Task: estimate the r2SCAN meta-GGA result for Cs3F9HgK2 (P-3m1, trigonal).
Answer: nearest neighbours (Hg–F) 2.09 Å, nearest neighbours (K–F) 2.48 Å and nearest neighbours (Cs–F) 2.95 Å

Task: estimate the r2SCAN meta-GGA result for MgZn4Zr (P6/mmm, hexagonal).
Answer: nearest neighbours (Zn–Zn) 2.49 Å, nearest neighbours (Zr–Zn) 2.89 Å and nearest neighbours (Mg–Zn) 2.99 Å

Task: estimate the r2SCAN meta-GGA result for O18Ra2Ru7 (P-1, triclinic).
Answer: nearest neighbours (Ru–O) 1.86 Å and nearest neighbours (Ra–O) 2.77 Å

Task: estimate the r2SCAN meta-GGA result for AuLa6Rh3 (P2_1/m, monoclinic).
Answer: nearest neighbours (La–Rh) 2.79 Å and nearest neighbours (La–Au) 3.19 Å

Task: estimate the r2SCAN+rVV10 result for C16H20N2O8 (P-1, triclinic).
Answer: nearest neighbours (H–O) 0.97 Å, nearest neighbours (C–H) 1.08 Å, nearest neighbours (C–N) 1.30 Å, nearest neighbours (C–O) 1.35 Å and nearest neighbours (C–C) 1.38 Å

Task: estimate the r2SCAN meta-GGA result for HfV8W3 (P3m1).
Answer: nearest neighbours (V–V) 2.45 Å, nearest neighbours (V–W) 2.82 Å and nearest neighbours (Hf–V) 2.93 Å

Task: estimate the r2SCAN meta-GGA result for CdCsH5K2 (I4/mcm, tetragonal).
Answer: nearest neighbours (Cd–H) 1.84 Å, nearest neighbours (K–H) 2.82 Å and nearest neighbours (Cs–H) 3.02 Å

Task: estimate the r2SCAN meta-GGA result for HgS2Zn (P3m1, trigonal).
Answer: nearest neighbours (Zn–S) 2.32 Å and nearest neighbours (Hg–S) 2.52 Å

Task: estimate the r2SCAN meta-GGA result for Au8GaSc2 (Immm, orthorhombic).
Answer: nearest neighbours (Au–Ga) 2.51 Å, nearest neighbours (Au–Au) 2.83 Å and nearest neighbours (Sc–Au) 2.86 Å

Task: estimate the r2SCAN+rVV10 result for AcNa3Sb2Se6 (C2/m, monoclinic).
Answer: nearest neighbours (Sb–Se) 2.89 Å, nearest neighbours (Na–Se) 2.92 Å and nearest neighbours (Ac–Se) 3.08 Å

Task: estimate the r2SCAN meta-GGA result for F5NaRbSc (C2/c, monoclinic).
Answer: nearest neighbours (Sc–F) 2.01 Å, nearest neighbours (Na–F) 2.18 Å and nearest neighbours (Rb–F) 2.81 Å

Q: What does r2SCAN meta-GGA give for InMoNb2 (P4/mmm, tetragonal)?
A: The nearest neighbours (Nb–Mo) is 2.78 Å and the nearest neighbours (Nb–In) is 2.97 Å.